Calculated properties

Compound & Space group & Case & Method & Remark & Result \\
\hline
the reaction 7 Al3Ti(s) + Ti(N(CH3)2)4(g) → 4 AlN(s) + 8 TiC(s) + 17 Al(s) + 12 H2(g) & - & - & r²SCAN+rVV10//rev-vdW-DF2 & this method missed its lab check, putting depositions too far uphill & ZPE-uncorrected reaction energy (electronic energies only) -10.85 eV; free energy of reaction, ΔG$_{r}$, at 200 °C and a partial pressure of 1 bar for each gas -19.28 eV; free energy of reaction, ΔG$_{r}$, at 300 °C and a partial pressure of 1 bar for each gas -20.47 eV; free energy of reaction, ΔG$_{r}$, at 400 °C and a partial pressure of 1 bar for each gas -21.68 eV \\
an isolated pair of neutral C and Ar atoms & - & lowest electronic state found & scalar-relativistic r²SCAN & - & ε$_{HOMO}$(R = 2.4 Å) -6.10 eV \\
electron attachment to an isolated GeCl(OH)$_{2}$ molecule with dissociation into neutral GeCl(OH) and the OH⁻ anion & - & - & r²SCAN-D4//ωB97X-D3(BJ) & not checked against measurements & reaction threshold energy from thermochemistry at 0 K 0.59 eV \\
CH$_{3}$N* → CH$_{2}$N* + H* on the Si-terminated CoSi$_{2}$(111) surface & - & - & rev-vdW-DF2 & - & C-H separation at the saddle point for the dissociating bond 1.58 Å; magnitude of the imaginary frequency at the transition state in the rigid-slab approximation 969 1/cm; transition-state net Bader charge of the adsorbate -1.20 e; ZPVE correction to the forward barrier height -0.14 eV \\
BCl$_{3}$ adsorbed on the clean MgO(100) surface & - & molecularly adsorbed at 0.71 per nm² & HSE06-D3//r²SCAN+rVV10 & not checked against measurements; a bond of the surface opens & adsorption energy (negative if bound) -2.57 eV \\
third transition state in the aqueous cleavage of the Si-Si bond of SiH(OH)2-SiH3 (a cluster model of silicon) by HF2⁻ & - & 3 further explicit waters, etchant at 1 mol/L, associative path; at this point: H transfer & B3LYP-D4/C-PCM & - & length of the Si–Si bond to the leaving group 4.082 Å; abs(ν$_{imag}$) 945 1/cm \\
Pt(111) with one Pt atom 4.6 Å below the surface replaced by Cu & - & - & BEEF-vdW on rescaled rev-vdW-DF2 geometries & the same calculation in rev-vdW-DF2 missed its lab check on pure metals & Cu_Pt defect formation energy with chemical potentials from solid Cu and solid Pt -0.49 eV \\
α-AlF3(01-12) with one added AlF3 unit & - & reaction Al(NH3)* + NH3(g) → Al(NH3)2* at the added Al atom (originally bonded to 5 F), 1.92 nm² cell & rev-vdW-DF2//r²SCAN+rVV10 & not checked against measurements; a state may be metastable & reaction energy of the ligand's uptake -1.75 eV \\
alpha-quartz SiO$_{2}$ & P3$_{2}$21 & gallium–hydrogen defect pair (Ga$_\text{Si}$–H$_\text{i}$), charge -1, spin 1/2, about C1 symmetry, nucleus: H with 1 O at 0.98 Å, part of the defect, 2.51 Å from the atom with the most spin & DFT-HSE06 & this charge is never the stable one & A$_{iso}$(¹H) 0.04 MHz; T(¹H) (A∥ = A$_{iso}$ + 2T) 1.80 MHz; ∫(ρ↑ − ρ↓) dV over the atom's Voronoi cell 0.002 electrons \\
gas-phase EI fragmentation pathway TeS$_{2}$ + e⁻ → TeS + S⁺ + 2e⁻ & - & - & r²SCAN-D4//ωB97X-D3(BJ) & not checked against measurements & reaction threshold energy from thermochemistry at 0 K 13.04 eV \\
adsorption system of RuO$_{4}$ on hydroxylated HfO$_{2}$($\bar{1}$11) (monoclinic phase), 2.3 terminal and 2.3 bridging OH nm^-2 & - & molecularly adsorbed at 0.76 per nm² & RPA@PBEsol//r²SCAN+rVV10 & not checked against measurements & adsorption energy (negative if bound) -1.21 eV \\
polar orthorhombic (Pca21) ZrO2 with Ge on 6.25% of the cation sites & - & (111) film at +2% biaxial strain, one quasi-random Zr30Ge2O64 cell, uniform polarization reversal with the polar and spacer layers swapping roles & r²SCAN+rVV10 & not checked against measurements; the polar phase is strongly distorted & polarisation switching barrier 6.7 meV per formula unit; energy offset of the reversed-polarization state from the starting state, without dopant migration 0.0 meV per formula unit; ½ΔP on switching, c-axis component 35.3 μC/cm²; spontaneous polarization along the film normal 20.1 μC/cm² \\
a-InGaZnO (In:Ga:Zn = 4:1:1) & - & O atom (bonded to 2 Ga and 1 Zn at 1.93 to 2.02 Å), pristine, quenched model 1 & r²SCAN with semicore states & such values missed their lab check; a learned potential made the glass & ¹⁷O quadrupolar coupling constant C_Q 3.67 MHz \\
Si(111) whose top-layer Si atoms each carry one H & - & etch step (*Si)SiH3 + H2O(g) → *SiH + SiH3(OH)(g) (H2O breaking the last Si-Si back bond), in-plane supercell area: 1.15 nm2 & transition-state theory on r²SCAN+rVV10 & this method missed its lab check on barriers & log10 of the rate of passing over the activation barrier in s⁻¹ per available site, gas reactant at 1 Torr, 25 °C -19.3; log10 of the rate of passing over the activation barrier in s⁻¹ per available site, gas reactant at 1 Torr, 250 °C -10.0; log10 of the rate of passing over the activation barrier in s⁻¹ per available site, gas reactant at 1 Torr, 600 °C -5.0; log10 of the unimolecular rate constant in s⁻¹ at 25 °C, adsorbed state to transition state -12.7 \\
two-layer WSe$_{2}$/MoSSe heterostack (bottom to top: WSe$_{2}$, then S-Mo-Se, on sites AbA CaC) & - & stacking listed bottom to top, anions in uppercase, layers strained to a common in-plane lattice constant & rev-vdW-DF2 & not checked against measurements & potential step ΔV (upper minus lower vacuum) 654.4 mV; frequency of the shearing vibration between rigid layers 16.6 1/cm; rigid-layer compressional mode frequency 29.7 1/cm \\
thermal ALD of Mo on Mo(110) from MoI4, then NH3, then H2 & - & doses: 10 Pa for 2 s then 100 Pa for 10 s then 100 Pa for 10 s, with 5 s purges & a mean-field microkinetic model on r²SCAN+rVV10//rev-vdW-DF2 (worse than guessing on published processes) & this model missed its lab check; no growth of Mo, with solid MoN favoured; that may be false, as this functional puts deposition too far uphill & net Mo GPC at 100 °C 0.00 atoms/nm²; net Mo GPC at 200 °C 0.00 atoms/nm² \\
gas-phase reaction AsH2(OMe) → AsH3 + HCHO & - & - & r²SCAN-D4//PBE0-D3(BJ) & not checked against measurements & Δ‡H at 298 K (one step) 277.9 kJ mol⁻¹ \\
tBuCOOH adsorbed on Ru(0001), with a quarter layer of O in hcp hollows (2×2) & - & molecularly adsorbed at 0.99 per nm² & rev-vdW-DF2 & not checked against measurements & adsorption energy (negative if bound) -1.35 eV \\
bimolecular gas-phase exchange B(CH$_{3}$)$_{3}$ + Si$_{2}$H$_{6}$ → BH(CH$_{3}$)$_{2}$ + CH$_{3}$SiH$_{2}$SiH$_{3}$ & - & - & PBE0-D3(BJ)//ωB97X-D3(BJ) & not checked against measurements & heat of reaction ΔH at 298 K 13.3 kJ mol⁻¹ \\
β-Si3N4(0001) with 6.0 Si-H and 6.0 NH per nm² & - & reaction Si-H* + SiMe3(NMe2) → Si-NMe2* + SiHMe3 (SiMe3(NMe2) = (dimethylamino)trimethylsilane), 1.50 nm² cell & HSE06-D3(BJ)//r²SCAN+rVV10 & not checked against measurements & reaction energy from the separated reactants to the adsorbed products -0.74 eV; net reaction energy with reactants and products at infinite separation -0.23 eV; product desorption energy 0.51 eV \\
bare W(110) surface & - & reaction Hf(NMe2)4 → C8H23HfN4* + H* (by C-H scission; Hf(NMe2)4 = tetrakis(dimethylamido)hafnium) at a full inhibitor layer of benzotriazole (bound by benzotriazole → C6H5N3*; 2.0 per nm²), A = 1.48 nm², P = 10 Pa & transition-state theory on rev-vdW-DF2//r²SCAN+rVV10 & not checked against measurements; with estimated vibrations & base-10 logarithm of the unimolecular rate constant from the adsorbed state in s⁻¹ at 250 °C 2.2 \\
a-Ga$_{2}$O$_{3}$ & - & O atom (bonded to 3 Ga; to 4 Ga without the defect; 2.76 Å from the defect) at interstitial H (charge -1; as H on metal; nearest metals Ga at 1.6 Å, Ga at 1.9 Å, Ga at 2.8 Å, Ga at 2.9 Å and Ga at 2.9 Å) & DFT-r2SCAN & not checked against measurements; a learned potential made the glass; usually not the lowest form at this charge; without the cell's charged background, about 0.2 eV higher per unit of positive charge; with the core hole its sign may differ & initial-state O 1s binding energy relative to the average for oxygen in the defect-free film -0.31 eV; O 1s binding energy shift in the initial-state approximation, relative to the same atom without the defect -0.21 eV \\
reactant complex of the gas-phase oxidative addition Ru(Me-amd)2(CO) + H2O → RuH(Me-amd)2(OH)(CO) & - & singlet; Me-amd: N,N'-dimethylacetamidinate & PW6B95-D3(BJ)//ωB97X-D3(BJ) & not checked against measurements & enthalpy relative to the separated reactants at 298 K -73.4 kJ mol⁻¹ \\
ordered Hf$_{0.5}$Zr$_{0.5}$O$_{2}$ & Pc & vacancy–hydrogen defect pair (V$_\text{Hf}$–H$_\text{i}$), polar orthorhombic phase, Hf and Zr in alternate (001) planes, charge -3, atom: O with 2 Zr at 2.04 to 2.16 Å and 1 Hf at 2.07 Å, 2.4 Å from the defect & PBEsol ΔSCF on r²SCAN geometries & such values missed their lab check & O 1s BE shift referenced to the same crystallographic site in the pristine host -1.12 eV; O 1s core-level binding energy shift relative to the average over O sites in the perfect crystal -0.89 eV \\